r²SCAN+rVV10 predicts that a free-standing (011) slab of monoclinic (P21/c) Hf0.5Zr0.5O2 with 8 cation layers (3 NH3 adsorbed on each side of the slab per 38 Å² cell, alternating Hf and Zr cation planes) (remark: not checked against measurements; sensitive to the arrangement of H) has a cation layer 7–8 spacing change vs. bulk (layer 1 on the higher-E_vac side) of -2.6 %. r²SCAN+rVV10 predicts that a polar o-phase (Pca21) HfO2 (101) film with 8 layers of metal ions and vacuum on both sides (polar axis [001], H2O-covered surfaces (5 H2O/36 Å² each)) (remark: not checked against measurements) has a (d_7,8 − d_bulk)/d_bulk for cation planes numbered from the +P face of 1.6 %.